Calculated properties

Formula	Space group	Case	Method	Shortest helium-nitrogen distance [Å]	Distance from He to the nearest ideal Ti lattice site (vacant) [Å]
dititanium nitride	P4₂/mnm	bound He–vacancy pair, with the vacancy on the Ti site,, nearest neighbors of He: 3 N	r2SCAN	2.14	0.03